With r2SCAN-D4//ωB97X-D3(BJ), we obtain for dissociative electron capture by gaseous NbCl5(AsH3) to give NbCl4(AsH3)⁻ and atomic chlorine (remark: not checked against measurements) a thermochemical reaction threshold ΔE(0 K) of 0.71 eV.
Calculations on the elementary step H2_ads → 2 H_ads at the Si-terminated TaSi2(10-12) surface with rev-vdW-DF2 (remark: DFT didn't follow the whole path) yield a H···H distance in the TS, breaking bond of 0.78 Å, a modulus of the imaginary harmonic frequency of the transition structure on a rigid slab of 502 1/cm, a net Bader charge on the adsorbate in the activated complex of -0.06 e and a ΔE_ZPE‡ for the forward reaction of 0.06 eV.